Computed values

With WC, we obtain for monoclinic Sr$_{4}$Tl$_{2}$Ge$_{2}$BiAs (Pm, #6) (remark: doubtful: it includes the strain energy of another functional's geometry) a ΔE$_{f}$ of -0.6 eV atom⁻¹.
With r2SCAN+rVV10, we obtain for triclinic Pb$_{5}$GeO$_{8}$ (P$\bar{1}$, #2) ((001) plane strained biaxially by -1%) a calculated minimum vertical band gap of 2.794 eV.
Calculations on monoclinic scandium telluride Sc$_{3}$Te$_{4}$ (C2/m, #12) with PBEsol yield a ΔE$_{f}$ of -1.3 eV atom⁻¹.
With PET-OMAD-S (machine-learned potential), we obtain for monoclinic Be$_{2}$Si$_{2}$P$_{3}$Bi (C2, #5) a ΔE$_{f}$ of -0.1 eV atom⁻¹.
With r2SCAN+rVV10, we obtain for tetragonal Mn-Co-Pt-Ni compound MnCo$_{3}$Pt$_{2}$Ni$_{2}$ (P$\bar{4}$m2, #115) (pressure: 12 GPa) a total magnetic moment per atom of 1.4 Bohr magnetons per atom.
Calculations on orthorhombic ordered Mo$_{0.75}$W$_{0.25}$Te$_{2}$ (Imm2, #44) ((010) plane strained biaxially by +1.5%) with MS2 yield a calculated bandgap energy of 0.7 eV.
With HSE06, we obtain for hexagonal Ba$_{3}$As$_{2}$Sb (P$\bar{6}$2m, #189) (-3.6% biaxial strain in (10$\bar{1}$0), no Poisson relaxation) a calculated bandgap energy of 0.8 eV.
Calculations on Y3Pt2Ni3 (P-62m) with TPSS yield an average DOS within approximately ±0.2 eV of the Fermi level of 0.467 states/eV per atom.